| Formula | Symmetry | Method | Result |
|---|---|---|---|
| β-MoB | - | r²SCAN | intraband plasma frequency Ω_p 6.9 eV; ⟨v_F²⟩^(1/2) 0.66 ×10⁶ m/s; logarithmic average phonon frequency ω_log 30 meV; Allen–Dynes root-mean-square phonon frequency ω_2 39 meV; λ⟨ω²⟩ 860 meV²; λ-weighted median phonon energy 26 meV |
| Sr2Sn2AsP | P4mm | r²SCAN | intraband plasma frequency Ω_p 4.0 eV; ⟨v_F²⟩^(1/2) 0.80 ×10⁶ m/s; N_↑(E_F) + N_↓(E_F) 0.29 per eV per atom; λ 0.63; transport electron-phonon coupling constant 0.76; λ_tr-weighted median phonon energy 7.6 meV |
| hexagonal ScCd3 | P6_3/mmc, no. 194 | r²SCAN | intraband plasma frequency Ω_p 4.5 eV; ⟨v_F²⟩^(1/2) 0.55 ×10⁶ m/s; N_↑(E_F) + N_↓(E_F) 0.54 per eV per atom; λ 0.30; transport electron-phonon coupling constant 0.32; λ_tr-weighted median phonon energy 11 meV |
| rhombohedral Y2Rh3Ga | R-3m, no. 166 | r²SCAN | intraband plasma frequency Ω_p 3.9 eV; ⟨v_F²⟩^(1/2) 0.48 ×10⁶ m/s; N_↑(E_F) + N_↓(E_F) 0.44 per eV per atom; λ 0.34; transport electron-phonon coupling constant 0.34; λ_tr-weighted median phonon energy 13 meV |